crystal; symmetry; theory; remark; result
MgLaNi₂P₂; P3̄m1; SevenNet-l3i5 (machine-learned potential); -; "G_H 48.28 GPa; polycrystalline Young's modulus (Hill) 128.8 GPa; stiffness matrix element C11 218.3 GPa; stiffness matrix element C12 101.2 GPa; stiffness matrix element C13 98.87 GPa; stiffness matrix element C33 148.2 GPa"
Zn₄S₂SeTe; Pm; PET-OMAD-S (machine-learned potential); -; "G_H 29.02 GPa; polycrystalline Young's modulus (Hill) 75.51 GPa; Hill-averaged Poisson ratio 0.301; speed of sound (longitudinal, polycrystalline) 4.514 km s⁻¹; v_t (polycrystal) 2.409 km s⁻¹; Θ_D (elastic) 285.6 K"
Mo4Re; I4/m; PET-OMat-S (machine-learned potential); -; "G_H 116.2 GPa; polycrystalline Young's modulus (Hill) 303.6 GPa; stiffness matrix element C11 422.1 GPa; stiffness matrix element C12 189.7 GPa; stiffness matrix element C13 175.4 GPa; stiffness matrix element C33 436.0 GPa"
UPtCu₄; F4̄3m; MACE-MPA-0 (machine-learned potential); -; "G_H 58.18 GPa; polycrystalline Young's modulus (Hill) 153.0 GPa; stiffness matrix element C11 211.8 GPa; stiffness matrix element C12 101.2 GPa; stiffness matrix element C44 60.21 GPa; Hill-averaged Poisson ratio 0.315"
Rb₄IrS₄; C2/m; MACE-MPA-0 (machine-learned potential); not the ground state; "G_H 8.65 GPa; polycrystalline Young's modulus (Hill) 22.58 GPa; Hill-averaged Poisson ratio 0.304; speed of sound (longitudinal, polycrystalline) 2.892 km s⁻¹; v_t (polycrystal) 1.533 km s⁻¹; Θ_D (elastic) 158.7 K"
HfIrIn5; P4/mmm; PET-MAD-S 1.6 (machine-learned potential); -; "G_H 29.44 GPa; polycrystalline Young's modulus (Hill) 79.48 GPa; stiffness matrix element C11 135.7 GPa; stiffness matrix element C12 54.68 GPa; stiffness matrix element C13 70.28 GPa; stiffness matrix element C33 133.9 GPa"
Mn₅In₂Al; I4/mmm; MACE-MPA-0 (machine-learned potential); doubtful: it relaxed to a cell whose proportions differ from the given one's by over 8%; "G_H 51.02 GPa; polycrystalline Young's modulus (Hill) 131.5 GPa; stiffness matrix element C11 173.4 GPa; stiffness matrix element C12 42.07 GPa; stiffness matrix element C13 92.33 GPa; stiffness matrix element C33 131.7 GPa"
Rb₂CdGeO₄; I4̄; PBEsol; -; "G_H 17.23 GPa; polycrystalline Young's modulus (Hill) 46.50 GPa; stiffness matrix element C11 110.4 GPa; stiffness matrix element C12 33.46 GPa; stiffness matrix element C13 45.05 GPa"